{"formula": "ZrPd3Cd2", "sg": "P-3m1", "case": "(11-20) surface", "xc": "r2SCAN", "workfunction [eV]": 4.3}
{"formula": "cubic AlNi₁₆Co₆Lu₆", "sg": "Fm3̄m", "xc": "r2SCAN", "net magnetization [μB per atom]": 0.5}
{"formula": "cubic Al₇Ni₉", "sg": "Pm3̄m", "case": "without spin polarization", "xc": "PBE", "ρ_calc [g/cc]": 6.24, "cohesive energy (E_coh) [eV/atom]": 4.76, "D(E_F) [per eV per atom]": 0.56}
{"formula": "hexagonal PtYAs", "sg": "P6₃/mmc", "xc": "r2SCAN", "net magnetization [μB per atom]": 0.0}
{"formula": "ferroelectric sodium nitrite", "xc": "r2SCAN", "net magnetization [μB per atom]": 0.0}
{"formula": "FeV2O4", "sg": "Fddd", "xc": "r²SCAN+U", "ρ_calc [g/cc]": 4.85, "formation energy with respect to competing phases [meV per atom]": -38, "measured": "FeV2O4 (spinel, Fd-3m): density 4.89 g/cm³ (X-ray density)"}
{"formula": "tetragonal MoVBr₆", "sg": "P4₂/m", "xc": "r2SCAN", "altermagnetic (AM) stabilisation energy ΔE = min(E_non-AM) − min(E_AM) [meV per magnetic atom]": -16.7, "average altermagnetic spin splitting [eV]": 0.000, "max. AM spin splitting [eV]": 0.00, "transport spin polarization for the optimal current direction [%]": 0.0}
{"formula": "monoclinic Cr₃Cs₄Br₂Cl₁₀", "sg": "Cm", "xc": "r2SCAN", "remark": "the magnetic order is undecided", "net magnetization [μB per atom]": 0.2}